First-principles data

Crystal  Space group  Case  Functional  Mean distance to the closest neighbouring atom [Å]  Average first-shell bond length around the V site [Å]
orthorhombic O<sub>5</sub>V<sub>2</sub>  Pmm2  constrained to the Ta<sub>2</sub>O<sub>5</sub> lattice  DFT-PBE  1.828  2.042